Computed values

hybrid DFT (HSE06) run on Sc5Hf3N8 (space group R-3m), S substituting for N (next to 3 Hf and 3 Sc), 1 in 16 finished: density of electronic states g(E) within roughly 0.4 eV on either side of the Fermi level = 0.190 states/eV per atom
HSEsol run on NbTe2 (space group P-6m2) finished: calculated VBM–CBM gap = 0.0 eV; vs lab value: NbTe2 (C2/m): band gap 0 eV (a metal, no gap)
LAK run on Sr4RhAu (space group P4/mmm) finished: calculated VBM–CBM gap = 0.0 eV
HISS run on (101) Co2Al3 surface (space group I4/mmm), 8.6 Å thick layer finished: density of electronic states g(E) within roughly 0.2 eV on either side of the Fermi level = 0.227 states/eV per atom, spin polarization near the Fermi level = 21.64 %, maximum local spin moment = 1.687 μ_B